First-principles data

Task: estimate the HSE12s result for hexagonal perovskite barium nickelate ((10-10)-plane biaxial strain: +0.75%).
Answer: calculated band gap 3.50 eV

Task: estimate the HSE06 result for rhombohedral Pb5Sn3 (#160).
Answer: volume 39.3 Å³/atom

Task: estimate the LDA result for trigonal BaPb2N2 (#164).
Answer: lowest optical phonon at the zone centre (negative if imaginary) 47.34 cm⁻¹

Q: What does vdW-DF-cx give for monoclinic Mn2Fe2PdPt (#10) (with the lattice vectors of Mn2Fe2PdNi)?
A: The net magnetic moment is 2.10 μB/atom.

Q: What does TM give for cubic MoCd4 (#229) (with the lattice vectors of MoIn4)?
A: The net magnetic moment is 0.44 μB/atom.

Q: What does PET-OMAD-S (machine-learned potential) give for MgInAlSe2S2 (C2)?
A: The bulk modulus is 33 GPa.

Task: estimate the PET-OMat-S (machine-learned potential) result for orthorhombic Fe2Co2NiPt3 (#69).
Answer: bulk modulus 165 GPa

Q: What does rVV10 give for monoclinic PdNb2S4Se2 (#12) (under uniaxial strain of +0.5% in the [010] direction)?
A: The density of states within about 0.2 eV of the Fermi level is 0.177 states/eV per atom, the energy relative to the unstrained cell is 0.257 meV/atom and the uniaxial stress, positive in tension is 0.725 GPa.

Q: What does r²SCAN give for cubic magnesium orthogermanate (#227) ((001)-plane biaxial strain: +1%)?
A: The energy relative to the unstrained cell is 1.938 meV/atom and the mean in-plane stress, positive in tension is 3.052 GPa.

Q: What does HISS+SOC give for monoclinic ordered InP0.5Sb0.5 (#12)?
A: The volume is 23.8 Å³/atom.

Q: What does r²SCAN give for tetragonal CaZrCo2 (#123)?
A: The spin polarisation near the Fermi level is -16.25 % and the largest spin moment on one atom is 1.197 μB.

Q: What does HSE06 give for orthorhombic SiSO (#24)?
A: The calculated band gap is 4.76 eV.

Q: What does rVV10 give for TiPt2S3Se3 (Cm) (-2.25% biaxial strain in the (001) plane)?
A: The lowest optical phonon at the zone centre (negative if imaginary) is -76.29 cm⁻¹.

Q: What does SevenNet-l3i5 (machine-learned potential) give for tetragonal Ca2La4Sn2AsN (#139) (remark: without LO-TO splitting)?
A: The highest zone-center phonon frequency is 380 cm-1.

Q: What does PET-OMAD-S (machine-learned potential) give for tetragonal RbLiWO4 (#82) (under uniaxial strain of -2.4% in the [001] direction)?
A: The volume is 18.3 Å³/atom.

Q: What does PBEsol give for orthorhombic ordered Mg0.2Zn0.8S0.6Te0.4 (#44) (under uniaxial strain of +2% in the [100] direction)?
A: The volume is 23.4 Å³/atom.